Simulation summary

r²SCAN run on Heusler Ni2HfGa, r2SCAN structure finished: average carrier speed at the Fermi level = 3.99 ×10⁵ m/s